Simulation summary

Calculations on the cubic rubidium oxide (110)/monoclinic strontium dialuminate (001) heterointerface with r2SCAN+rVV10 with HSE06 band edges yield a ΔE_v (Rb2O relative to SrAl4O7) of 1.15 eV and a ΔE_c (Rb2O relative to SrAl4O7) of -1.70 eV.

Calculations on the rhombohedral RbTmO2 (0001)/cubic potassium tantalate (100) heterointerface with r2SCAN+rVV10 with HSE06 band edges (remark: 4f levels left out) yield a ΔE_v (RbTmO2 relative to KTaO3) of 2.91 eV and a ΔE_c (RbTmO2 relative to KTaO3) of 4.60 eV.

Calculations on a vertical cadmium bromide/bismuth tellurochloride heterostructure of monolayers with HSE06 with r2SCAN's spin-orbit shift yield a calculated E_g(BiTeCl) of 1.54 eV and a calculated E_g(CdBr2) of 4.38 eV.

With r2SCAN+rVV10, we obtain for cubic V3Sn (110) deposited on c-BN (110) (remark: this method failed a lab check: work of separation) a work of separation per unit area of 3.26 J/m².

Calculations on Ca(001) on KBr(001) (rock salt structure) with r2SCAN+rVV10 with HSE06 band edges yield an n-type barrier height of 0.650 eV.

With r2SCAN+rVV10, we obtain for monoclinic lanthanum vanadate (010) deposited on cubic germanium (110) a work of separation per unit area of 0.812 J/m², a d_min (film–substrate) of 1.98 angstrom and an interface dipole of -1.26 eV.

With r2SCAN+rVV10 with HSE06 band edges, we obtain for the cubic argon (111)/monoclinic CaGa4O7 (100) heterointerface a ΔE_v (Ar relative to CaGa4O7) of -3.88 eV and a ΔE_c (Ar relative to CaGa4O7) of 2.05 eV.

With r2SCAN+rVV10 with HSE06 band edges, we obtain for the orthorhombic SrCaGe (001)/trigonal zirconium disulfide (0001) heterointerface a ΔE_v (SrCaGe relative to ZrS2) of 1.21 eV and a ΔE_c (SrCaGe relative to ZrS2) of 0.392 eV.

Calculations on Pnma Sr2Ge(100) on I-42d CuGaS2(103) with r2SCAN+rVV10 with HSE06 band edges yield a ΔE_v (Sr2Ge relative to CuGaS2) of 0.534 eV and a ΔE_c (Sr2Ge relative to CuGaS2) of -0.866 eV.

Calculations on I41/amd Sn(100) on R-3m Ti5Al2C3(0001), fit 2 with r2SCAN+rVV10 yield a work of separation per unit area of 3.37 J/m², a d_min (film–substrate) of 2.81 angstrom and a contact potential difference (CPD) of -0.637 eV.

Calculations on hexagonal nickel antimonide (10-11) deposited on cubic indium phosphide (100) with r2SCAN+rVV10 yield a d_min (film–substrate) of 2.20 angstrom.

Calculations on the wurtzite-derived Mg2PN3 (100)/tetragonal nickel fluoride (101) heterointerface with r2SCAN+rVV10 with HSE06 band edges yield a ΔE_v (Mg2PN3 relative to NiF2) of 1.77 eV and a ΔE_c (Mg2PN3 relative to NiF2) of 0.928 eV.

With r²SCAN, we obtain for Sr2CaO3 (strontium calcium oxide) (space group P-3m1) a cell volume per atom of 16 Å3/atom.

Calculations on P63/mmc Zr(0001) on P42/mnm MgSb2O6(001), fit 3 with r2SCAN+rVV10 (remark: this method failed a lab check: work of separation) yield a work of separation per unit area of 5.91 J/m².

Calculations on Pmc21 AlInN2(100) [wurtzite (11-20)] on P4/nmm SrTiN2(001) with r2SCAN+rVV10 yield a work of separation per unit area of 2.49 J/m², a d_min (film–substrate) of 2.31 angstrom and an interface dipole of 2.90 eV.

Calculations on a vertical In2Se3-tet/molybdenum diselenide heterostructure of monolayers with HSE06 with r2SCAN's spin-orbit shift yield a calculated E_g(MoSe2) of 1.79 eV and a calculated E_g(In2Se3-tet) of 1.50 eV.